monolayer ZrSe2 on a polar monolayer of α-In2Se3-type Al2Se3, 1×1 on 1×1 cells, the polar layer strained to fit, as the polar layer's dipole switches from away from ZrSe2 to toward it by optB86b-vdW (remark: not checked against measurements; rough, as the gap is nearly or fully closed) => change in the electrostatic potential step ΔV (vacuum above minus vacuum below) 3.089 V, change in the valence band discontinuity ΔE_v (ZrSe2 minus polar layer) -1.370 eV, CBO change (ZrSe2 minus polar layer) -1.335 eV, change in the site-averaged electrostatic potential difference (ZrSe2 minus polar layer) 1.356 V